PBEsol run on BaMg2O3 (Immm) finished: lowest optical-branch frequency at the BZ center (negative for an imaginary mode) = 106.6 cm^-1, average lattice thermal conductivity at 300 K = 9.142 W/(m·K), average κ_L at 300 K (isotopically pure) = 9.316 W/(m·K)
r2SCAN-L run on IrMo2Si3 (#123) finished: ΔH_f = -0.1 eV/atom
r2SCAN+rVV10 run on NbTaHf2N4 (#156) finished: DOS near E_F (about ±0.2 eV) = 0.222 states/eV per atom
MACE-MPA-0 (machine-learned potential) run on In2MgSeSTe2 (#1) finished: K_0 = 27 GPa